Computed values

detailed balance with unit sticking on r2SCAN+rVV10//rev-vdW-DF2 gives WOI on W(110) (remark: the same calculation in rev-vdW-DF2 missed its lab check on binding energies) a lg(k_des/s⁻¹) at T = 200 °C of -55.2, a lg(k_des/s⁻¹) at T = 300 °C of -42.3 and a lg(k_des/s⁻¹) at T = 400 °C of -33.3. detailed balance with unit sticking on r2SCAN+rVV10//rev-vdW-DF2 predicts that PhEt adsorbed on Mo(111) (PhEt: ethylbenzene) (remark: the same calculation in rev-vdW-DF2 missed its lab check on binding energies) has a lg(k_des/s⁻¹) at T = 200 °C of -7.9, a lg(k_des/s⁻¹) at T = 300 °C of -3.3 and a lg(k_des/s⁻¹) at T = 400 °C of -0.1. detailed balance with unit sticking on rev-vdW-DF2 predicts that CoH(PF3)4 on the mixed cobalt/silicon-terminated CoSi (100) surface (remark: this method missed its lab check on binding energies) has a lg(k_des/s⁻¹) at T = 200 °C of 10.2, a lg(k_des/s⁻¹) at T = 300 °C of 11.4 and a lg(k_des/s⁻¹) at T = 400 °C of 12.3. detailed balance with unit sticking on RPBE//rev-vdW-DF2 predicts that Ru(tmm)(CO)3 adsorbed on Ru(10-15) (tmm: trimethylenemethane) (remark: the same calculation in rev-vdW-DF2 missed its lab check on binding energies) has a lg(k_des/s⁻¹) at T = 200 °C of -5.4, a lg(k_des/s⁻¹) at T = 300 °C of -1.2 and a lg(k_des/s⁻¹) at T = 400 °C of 1.7. detailed balance with unit sticking on optB88-vdW//rev-vdW-DF2 gives AlH2Cl(ads) on RuAl(100) with Al termination (remark: the same calculation in rev-vdW-DF2 missed its lab check on binding energies) a lg(k_des/s⁻¹) at T = 200 °C of -7.4, a lg(k_des/s⁻¹) at T = 300 °C of -3.1 and a lg(k_des/s⁻¹) at T = 400 °C of -0.1. detailed balance with unit sticking on optB88-vdW//rev-vdW-DF2 gives Al(Me-AMD)Cl2 adsorbed on Al/Ir-terminated IrAl(110) (Me-amd: N,N'-dimethylacetamidinate) (remark: the same calculation in rev-vdW-DF2 missed its lab check on binding energies) a lg(k_des/s⁻¹) at T = 200 °C of -1.0, a lg(k_des/s⁻¹) at T = 300 °C of 2.8 and a lg(k_des/s⁻¹) at T = 400 °C of 5.4. detailed balance with unit sticking on r2SCAN+rVV10//rev-vdW-DF2 predicts that Al(C2H5)2(acac) on Al/Co-terminated CoAl(110) (acac: acetylacetonate) (remark: the same calculation in rev-vdW-DF2 missed its lab check on binding energies; the program warned about an electronic state; the slab's lower magnetic state isn't used) has a lg(k_des/s⁻¹) at T = 200 °C of -2.5, a lg(k_des/s⁻¹) at T = 300 °C of 1.7 and a lg(k_des/s⁻¹) at T = 400 °C of 4.5. detailed balance with unit sticking on r2SCAN+rVV10//rev-vdW-DF2 gives SiO(ads) on Al3Ti(110) with Al termination (remark: the same calculation in rev-vdW-DF2 missed its lab check on binding energies; some starts fell apart, so it may be short-lived) a lg(k_des/s⁻¹) at T = 200 °C of -13.1, a lg(k_des/s⁻¹) at T = 300 °C of -7.9 and a lg(k_des/s⁻¹) at T = 400 °C of -4.3. detailed balance with unit sticking on rev-vdW-DF2 predicts that cyclo[CH(SiH3)CHCHCHCH](ads) on Mo3Si(110), Si-terminated (remark: this method missed its lab check on binding energies) has a lg(k_des/s⁻¹) at T = 200 °C of -2.1, a lg(k_des/s⁻¹) at T = 300 °C of 1.6 and a lg(k_des/s⁻¹) at T = 400 °C of 4.2. detailed balance with unit sticking on optB88-vdW//rev-vdW-DF2 gives H2O on the mixed aluminum/rhodium-terminated RhAl (110) surface (remark: the same calculation in rev-vdW-DF2 missed its lab check on binding energies) a lg(k_des/s⁻¹) at T = 200 °C of 9.9, a lg(k_des/s⁻¹) at T = 300 °C of 10.7 and a lg(k_des/s⁻¹) at T = 400 °C of 11.3. detailed balance with unit sticking on r2SCAN+rVV10//rev-vdW-DF2 gives Al(CH3CH(CH2)CH3)3 adsorbed on Al/Ni-terminated NiAl(110) (remark: the same calculation in rev-vdW-DF2 missed its lab check on binding energies; some starts fell apart, so it may be short-lived) a lg(k_des/s⁻¹) at T = 200 °C of 4.4, a lg(k_des/s⁻¹) at T = 300 °C of 6.9 and a lg(k_des/s⁻¹) at T = 400 °C of 8.6. detailed balance with unit sticking on r2SCAN+rVV10//rev-vdW-DF2 predicts that SiH3Cl bound to the Si-terminated (210) face of TiSi (unit cell with b < c < a) (remark: the same calculation in rev-vdW-DF2 missed its lab check on binding energies) has a lg(k_des/s⁻¹) at T = 200 °C of 1.8, a lg(k_des/s⁻¹) at T = 300 °C of 4.4 and a lg(k_des/s⁻¹) at T = 400 °C of 6.2. detailed balance with unit sticking on RPBE//rev-vdW-DF2 gives C2H4 adsorbed on Si-terminated ZrSi2(021) (axes c < a < b) (remark: the same calculation in rev-vdW-DF2 missed its lab check on binding energies) a lg(k_des/s⁻¹) at T = 200 °C of 11.8, a lg(k_des/s⁻¹) at T = 300 °C of 12.7 and a lg(k_des/s⁻¹) at T = 400 °C of 13.3. detailed balance with unit sticking on optB88-vdW//rev-vdW-DF2 predicts that AlH2(acac)/Cu(111) (acac: acetylacetonate) (remark: the same calculation in rev-vdW-DF2 missed its lab check on binding energies; some starts fell apart, so it may be short-lived) has a lg(k_des/s⁻¹) at T = 200 °C of 3.5, a lg(k_des/s⁻¹) at T = 300 °C of 6.0 and a lg(k_des/s⁻¹) at T = 400 °C of 7.7. detailed balance with unit sticking on r2SCAN+rVV10//rev-vdW-DF2 gives CH3CHCH2 on Rh(211) (remark: the same calculation in rev-vdW-DF2 missed its lab check on binding energies; the slab's lower magnetic state isn't used) a lg(k_des/s⁻¹) at T = 200 °C of -3.3, a lg(k_des/s⁻¹) at T = 300 °C of 0.3 and a lg(k_des/s⁻¹) at T = 400 °C of 2.7. detailed balance with unit sticking on optB88-vdW//rev-vdW-DF2 gives CF3CHO on Ir(211) (remark: the same calculation in rev-vdW-DF2 missed its lab check on binding energies) a lg(k_des/s⁻¹) at T = 200 °C of -1.7, a lg(k_des/s⁻¹) at T = 300 °C of 1.7 and a lg(k_des/s⁻¹) at T = 400 °C of 4.0.